Computed values

formula, symmetry, method, result
H6Li4Os, R-3c, DFT (r2SCAN), electron mass (in the ab plane) 0.78 m_e; electron mass (along c) 0.79 m_e
AlCuMn, P4/nmm, DFT (r2SCAN), interband ε2 (3 eV) 13; interband ε2 (5 eV) 9.6